Simulation summary

formula, system, method, remark, result
P + Pb system (two neutral atoms in free space), "lowest electronic state found, relative to the separate atoms", scalar-relativistic r²SCAN, not checked against measurements, interaction energy at a separation of 0.7 Å 614.0 eV; interaction energy at a separation of 0.8 Å 374.4 eV; interaction energy at a separation of 0.9 Å 231.4 eV
Na + Rh system (two neutral atoms in free space), "lowest electronic state found, relative to the separate atoms", scalar-relativistic Hartree-Fock, not checked against measurements, interaction energy at a separation of 0.5 Å 972.0 eV; interaction energy at a separation of 0.6 Å 540.4 eV; interaction energy at a separation of 0.7 Å 321.9 eV; interaction energy at a separation of 0.8 Å 203.9 eV; interaction energy at a separation of 0.9 Å 131.6 eV; interaction energy at a separation of 1 Å 84.98 eV
B + Mn system (two neutral atoms in free space), "lowest electronic state found, relative to the separate atoms", scalar-relativistic PBE0, not checked against measurements, interaction energy at a separation of 0.1 Å 9058.1 eV; interaction energy at a separation of 0.125 Å 6341.3 eV; interaction energy at a separation of 0.15 Å 4652.7 eV; interaction energy at a separation of 0.2 Å 2703.4 eV; interaction energy at a separation of 0.25 Å 1674.2 eV; interaction energy at a separation of 0.3 Å 1093.4 eV
an isolated pair of neutral Ca and Nb atoms, "lowest electronic state found, relative to the separate atoms", scalar-relativistic CCSD(T), not checked against measurements, interaction energy at a separation of 1.5 Å 15.71 eV; interaction energy at a separation of 1.6 Å 10.22 eV; interaction energy at a separation of 1.8 Å 4.162 eV
Ar + Y system (two neutral atoms in free space), "lowest electronic state found, relative to the separate atoms", scalar-relativistic MP2, not checked against measurements, interaction energy at a separation of 1.4 Å 32.20 eV; interaction energy at a separation of 1.5 Å 22.75 eV; interaction energy at a separation of 1.6 Å 16.11 eV; interaction energy at a separation of 1.8 Å 8.080 eV; interaction energy at a separation of 2 Å 4.063 eV; interaction energy at a separation of 2.2 Å 2.067 eV
Ca + Fe system (two neutral atoms in free space), "lowest electronic state found, relative to the separate atoms", scalar-relativistic CCSD(T), not checked against measurements, interaction energy at a separation of 0.2 Å 9808.3 eV; interaction energy at a separation of 0.25 Å 6098.9 eV; interaction energy at a separation of 0.3 Å 3931.6 eV; interaction energy at a separation of 0.35 Å 2630.1 eV; interaction energy at a separation of 0.4 Å 1833.7 eV; interaction energy at a separation of 0.45 Å 1330.1 eV
C + Sn system (two neutral atoms in free space), "lowest electronic state found, relative to the separate atoms", scalar-relativistic Hartree-Fock, not checked against measurements, interaction energy at a separation of 0.45 Å 867.4 eV; interaction energy at a separation of 0.5 Å 648.2 eV; interaction energy at a separation of 0.6 Å 366.0 eV; interaction energy at a separation of 0.7 Å 213.4 eV; interaction energy at a separation of 0.8 Å 129.8 eV; interaction energy at a separation of 0.9 Å 81.79 eV
P + Pd system (two neutral atoms in free space), "lowest electronic state found, relative to the separate atoms", scalar-relativistic Hartree-Fock, not checked against measurements, interaction energy at a separation of 0.25 Å 7494.0 eV; interaction energy at a separation of 0.3 Å 4959.9 eV; interaction energy at a separation of 0.35 Å 3457.1 eV; interaction energy at a separation of 0.4 Å 2430.9 eV; interaction energy at a separation of 0.45 Å 1737.7 eV; interaction energy at a separation of 0.5 Å 1274.7 eV
Ne + As system (two neutral atoms in free space), "lowest electronic state found, relative to the separate atoms", scalar-relativistic CCSD(T), not checked against measurements, interaction energy at a separation of 1.6 Å 5.108 eV; interaction energy at a separation of 1.8 Å 3.249 eV; interaction energy at a separation of 2 Å 1.936 eV; interaction energy at a separation of 2.2 Å 1.053 eV; interaction energy at a separation of 2.4 Å 0.563 eV; interaction energy at a separation of 2.6 Å 0.296 eV
Cl + Ga system (two neutral atoms in free space), "lowest electronic state found, relative to the separate atoms", scalar-relativistic Hartree-Fock, not checked against measurements, interaction energy at a separation of 0.2 Å 9913.6 eV; interaction energy at a separation of 0.25 Å 6147.1 eV; interaction energy at a separation of 0.3 Å 3960.7 eV; interaction energy at a separation of 0.35 Å 2672.6 eV; interaction energy at a separation of 0.4 Å 1886.0 eV; interaction energy at a separation of 0.45 Å 1382.0 eV
an isolated pair of neutral Ne and Ru atoms, "lowest electronic state found, relative to the separate atoms", scalar-relativistic MP2, not checked against measurements, interaction energy at a separation of 2 Å 1.281 eV; interaction energy at a separation of 2.2 Å 0.658 eV; interaction energy at a separation of 2.4 Å 0.356 eV; interaction energy at a separation of 2.6 Å 0.196 eV; interaction energy at a separation of 2.8 Å 0.107 eV; interaction energy at a separation of 3 Å 0.056 eV
Fe + Pb system (two neutral atoms in free space), "lowest electronic state found, relative to the separate atoms", scalar-relativistic ωB97M-V, "not checked against measurements; lacks spin-orbit coupling, which matters here", interaction energy at a separation of 1 Å 190.8 eV; interaction energy at a separation of 1.1 Å 125.0 eV; interaction energy at a separation of 1.2 Å 82.30 eV; interaction energy at a separation of 1.3 Å 53.96 eV; interaction energy at a separation of 1.4 Å 35.57 eV; interaction energy at a separation of 1.5 Å 23.04 eV
Ar + Re system (two neutral atoms in free space), "lowest electronic state found, relative to the separate atoms", scalar-relativistic ωB97M-V, "not checked against measurements; lacks spin-orbit coupling, which matters here", interaction energy at a separation of 1 Å 143.1 eV; interaction energy at a separation of 1.1 Å 92.99 eV; interaction energy at a separation of 1.2 Å 61.67 eV; interaction energy at a separation of 1.3 Å 41.51 eV; interaction energy at a separation of 1.4 Å 28.11 eV; interaction energy at a separation of 1.5 Å 19.23 eV
F + Tl system (two neutral atoms in free space), "lowest electronic state found, relative to the separate atoms", scalar-relativistic ωB97M-V, "not checked against measurements; lacks spin-orbit coupling, which matters here", interaction energy at a separation of 0.9 Å 137.2 eV; interaction energy at a separation of 1 Å 86.33 eV; interaction energy at a separation of 1.1 Å 53.61 eV; interaction energy at a separation of 1.2 Å 31.71 eV; interaction energy at a separation of 1.3 Å 17.47 eV; interaction energy at a separation of 1.4 Å 8.419 eV
Ga + Ge system (two neutral atoms in free space), "lowest electronic state found, relative to the separate atoms", scalar-relativistic LDA, not checked against measurements, interaction energy at a separation of 0.6 Å 860.3 eV; interaction energy at a separation of 0.7 Å 502.3 eV; interaction energy at a separation of 0.8 Å 292.9 eV; interaction energy at a separation of 0.9 Å 168.9 eV; interaction energy at a separation of 1 Å 100.4 eV; interaction energy at a separation of 1.1 Å 61.20 eV
Li + N system (two neutral atoms in free space), "lowest electronic state found, relative to the separate atoms", scalar-relativistic r²SCAN, not checked against measurements, interaction energy at a separation of 1.2 Å 2.018 eV; interaction energy at a separation of 1.3 Å 0.439 eV; interaction energy at a separation of 1.4 Å -0.526 eV; interaction energy at a separation of 1.5 Å -1.075 eV
Na + Os system (two neutral atoms in free space), "lowest electronic state found, relative to the separate atoms", scalar-relativistic ωB97M-V, "not checked against measurements; lacks spin-orbit coupling, which matters here", interaction energy at a separation of 1.5 Å 11.33 eV; interaction energy at a separation of 1.6 Å 7.824 eV; interaction energy at a separation of 1.8 Å 3.150 eV; interaction energy at a separation of 2 Å 0.855 eV; interaction energy at a separation of 2.2 Å -0.292 eV; interaction energy at a separation of 2.4 Å -0.823 eV
Pd + Cd system (two neutral atoms in free space), "lowest electronic state found, relative to the separate atoms", scalar-relativistic Hartree-Fock, not checked against measurements, interaction energy at a separation of 1.4 Å 47.42 eV; interaction energy at a separation of 1.5 Å 31.19 eV; interaction energy at a separation of 1.6 Å 20.14 eV; interaction energy at a separation of 1.8 Å 8.124 eV; interaction energy at a separation of 2 Å 3.023 eV; interaction energy at a separation of 2.2 Å 0.927 eV
Zn + Sr system (two neutral atoms in free space), "lowest electronic state found, relative to the separate atoms", scalar-relativistic ωB97M-V, not checked against measurements, interaction energy at a separation of 2 Å 5.149 eV; interaction energy at a separation of 2.2 Å 3.252 eV; interaction energy at a separation of 2.4 Å 2.096 eV; interaction energy at a separation of 2.6 Å 1.216 eV; interaction energy at a separation of 2.8 Å 0.674 eV; interaction energy at a separation of 3 Å 0.349 eV
Be + Sr system (two neutral atoms in free space), "lowest electronic state found, relative to the separate atoms", scalar-relativistic MP2, not checked against measurements, interaction energy at a separation of 0.1 Å 10497.2 eV; interaction energy at a separation of 0.125 Å 7257.3 eV; interaction energy at a separation of 0.15 Å 5244.4 eV; interaction energy at a separation of 0.2 Å 3028.4 eV; interaction energy at a separation of 0.25 Å 1948.1 eV; interaction energy at a separation of 0.3 Å 1349.1 eV
H + C system (two neutral atoms in free space), "lowest electronic state found, relative to the separate atoms", scalar-relativistic LDA, not checked against measurements, interaction energy at a separation of 0.6 Å 9.253 eV; interaction energy at a separation of 0.7 Å 2.640 eV; interaction energy at a separation of 0.8 Å -0.936 eV; interaction energy at a separation of 0.9 Å -2.798 eV
Cd + Sb system (two neutral atoms in free space), "lowest electronic state found, relative to the separate atoms", scalar-relativistic r²SCAN, not checked against measurements, interaction energy at a separation of 0.8 Å 689.2 eV; interaction energy at a separation of 0.9 Å 438.9 eV; interaction energy at a separation of 1 Å 283.1 eV; interaction energy at a separation of 1.1 Å 182.0 eV; interaction energy at a separation of 1.2 Å 117.1 eV; interaction energy at a separation of 1.3 Å 75.73 eV
He + Ca system (two neutral atoms in free space), "lowest electronic state found, relative to the separate atoms", scalar-relativistic CCSD(T), not checked against measurements, interaction energy at a separation of 0.25 Å 682.6 eV; interaction energy at a separation of 0.3 Å 473.7 eV; interaction energy at a separation of 0.35 Å 336.0 eV; interaction energy at a separation of 0.4 Å 243.0 eV; interaction energy at a separation of 0.45 Å 179.2 eV; interaction energy at a separation of 0.5 Å 135.0 eV
an isolated pair of neutral Be and F atoms, "lowest electronic state found, relative to the separate atoms", scalar-relativistic LDA, not checked against measurements, interaction energy at a separation of 0.25 Å 566.1 eV; interaction energy at a separation of 0.3 Å 379.3 eV; interaction energy at a separation of 0.35 Å 268.2 eV; interaction energy at a separation of 0.4 Å 199.1 eV; interaction energy at a separation of 0.45 Å 153.8 eV; interaction energy at a separation of 0.5 Å 118.9 eV
Co + Sb system (two neutral atoms in free space), "lowest electronic state found, relative to the separate atoms", scalar-relativistic LDA, not checked against measurements, interaction energy at a separation of 0.3 Å 8578.8 eV; interaction energy at a separation of 0.35 Å 5782.7 eV; interaction energy at a separation of 0.4 Å 4032.8 eV; interaction energy at a separation of 0.45 Å 2907.5 eV; interaction energy at a separation of 0.5 Å 2087.4 eV; interaction energy at a separation of 0.6 Å 1107.2 eV
Si + Ba system (two neutral atoms in free space), "lowest electronic state found, relative to the separate atoms", scalar-relativistic LDA, not checked against measurements, interaction energy at a separation of 0.25 Å 8157.7 eV; interaction energy at a separation of 0.3 Å 5429.2 eV; interaction energy at a separation of 0.35 Å 3701.4 eV; interaction energy at a separation of 0.4 Å 2586.0 eV; interaction energy at a separation of 0.45 Å 1869.9 eV; interaction energy at a separation of 0.5 Å 1397.1 eV
an isolated pair of neutral Sr and Pb atoms, "lowest electronic state found, relative to the separate atoms", scalar-relativistic Hartree-Fock, "not checked against measurements; lacks spin-orbit coupling, which matters here", interaction energy at a separation of 1.1 Å 191.7 eV; interaction energy at a separation of 1.2 Å 130.3 eV; interaction energy at a separation of 1.3 Å 90.41 eV; interaction energy at a separation of 1.4 Å 63.66 eV; interaction energy at a separation of 1.5 Å 45.31 eV; interaction energy at a separation of 1.6 Å 32.54 eV
Y + Os system (two neutral atoms in free space), "lowest electronic state found, relative to the separate atoms", scalar-relativistic ωB97M-V, "not checked against measurements; lacks spin-orbit coupling, which matters here", interaction energy at a separation of 1.1 Å 136.2 eV; interaction energy at a separation of 1.2 Å 82.43 eV; interaction energy at a separation of 1.3 Å 49.01 eV; interaction energy at a separation of 1.4 Å 28.08 eV; interaction energy at a separation of 1.5 Å 15.06 eV; interaction energy at a separation of 1.6 Å 7.147 eV
Kr + Rb system (two neutral atoms in free space), "lowest electronic state found, relative to the separate atoms", scalar-relativistic ωB97M-V, not checked against measurements, interaction energy at a separation of 0.3 Å 8500.3 eV; interaction energy at a separation of 0.35 Å 5753.4 eV; interaction energy at a separation of 0.4 Å 3984.9 eV; interaction energy at a separation of 0.45 Å 2870.2 eV; interaction energy at a separation of 0.5 Å 2146.3 eV; interaction energy at a separation of 0.6 Å 1166.1 eV
O + P system (two neutral atoms in free space), "lowest electronic state found, relative to the separate atoms", scalar-relativistic r²SCAN, not checked against measurements, interaction energy at a separation of 0.35 Å 826.5 eV; interaction energy at a separation of 0.4 Å 585.0 eV; interaction energy at a separation of 0.45 Å 427.2 eV; interaction energy at a separation of 0.5 Å 321.5 eV; interaction energy at a separation of 0.6 Å 196.5 eV; interaction energy at a separation of 0.7 Å 122.4 eV
Li + Re system (two neutral atoms in free space), "lowest electronic state found, relative to the separate atoms", scalar-relativistic LDA, not checked against measurements, interaction energy at a separation of 0.125 Å 9386.1 eV; interaction energy at a separation of 0.15 Å 6685.2 eV; interaction energy at a separation of 0.2 Å 3690.6 eV; interaction energy at a separation of 0.25 Å 2239.5 eV; interaction energy at a separation of 0.3 Å 1461.6 eV; interaction energy at a separation of 0.35 Å 998.8 eV
P + Ar system (two neutral atoms in free space), "lowest electronic state found, relative to the separate atoms", scalar-relativistic CCSD(T), not checked against measurements, interaction energy at a separation of 0.15 Å 9684.6 eV; interaction energy at a separation of 0.2 Å 5572.7 eV; interaction energy at a separation of 0.25 Å 3513.5 eV; interaction energy at a separation of 0.3 Å 2401.6 eV; interaction energy at a separation of 0.35 Å 1743.7 eV; interaction energy at a separation of 0.4 Å 1244.8 eV